First-principles data

[vdW-DF-cx] TmOBr (R3̄m, No. 166) (remark: 4f levels left out): theoretical band gap = 3.64 eV
[r2SCAN+rVV10] K₂MgH₄ (I4/mmm, No. 139): density = 1.66 g/cm³, energy above competing phases = -5 meV/atom, cohesive energy = 2.23 eV/atom
[r²SCAN] ScTiN2 (Fd-3m): net magnetic moment = 0.00 μB/atom
[r²SCAN] Th₂Si(P₂O₇)₃ (P2₁/m, No. 11), nonmagnetic calculation: volume = 14.4 Å³/atom
[r²SCAN] LaRePO (P4/nmm): volume = 17.7 Å³/atom
[GGA-PBEsol] MgIrSn (F4̄3m, No. 216): formation energy = -0.32 eV/atom
[r²SCAN] KB₅C (Pmc2₁, No. 26): formation energy = -0.18 eV/atom
[r²SCAN] LaYPd₂Si₆ (P4mm, No. 99): volume = 17.8 Å³/atom
[r²SCAN] LiZnVO₄ (lithium zinc vanadate) (R3, No. 146): volume = 12.9 Å³/atom
[anisotropic Eliashberg theory in PBEsol] TiPt8 (I4/mmm): superconducting temperature by anisotropic Eliashberg theory = 0.0 K
[r2SCAN+rVV10] BaCuP (P6̄m2, No. 187): field gradient Vzz at Cu = 13.60 10²¹ V/m², asymmetry η of the gradient at Cu = 0.00, quadrupole resonance frequency of ⁶³Cu = 36.18 MHz, quadrupole coupling of ⁶³Cu = 72.36 MHz
[HSE] InSb₂S₄I (C2/m, No. 12): theoretical band gap = 1.43 eV
[HSE] KIn(CO₃)₂ (R3̄, No. 148): formation energy = -1.66 eV/atom
[r²SCAN] TlOCl (thallium oxychloride) (Pmmn, No. 59): mean electron effective mass = 0.28 m_e
[r2SCAN+rVV10] alpha-lead(II) fluoride (Pnma, No. 62): change of the mean refractive index with pressure = 10.78 10⁻³ per GPa, largest stress-optic coefficient = 5.9 per TPa, largest acousto-optic figure of merit for longitudinal sound = 10.71 10⁻¹⁵ s³/kg, largest Brillouin figure n⁷p²/ρv = 159.1 10⁻⁹ m² s/kg
[HSE] LiBa2AlS4 (P21/m): theoretical least direct gap = 3.31 eV